Computed values

| Crystal | Symmetry | Functional | Result |
|---|---|---|---|
| LaIrI | P-3m1 | HSE06+D3 | net magnetization 0.0 Bohr magnetons per atom |
| lutetium niobate (LuNbO4) | P2/c | r²SCANh | formation energy -3.4 eV atom⁻¹ |
| LiNi2Sn | Fm-3m | DFT (r2SCAN) | formation energy -0.2 eV atom⁻¹ |
| (C4H4N2)(C2I2) | C2/m | rev-vdW-DF2 | net magnetization 0.0 Bohr magnetons per atom |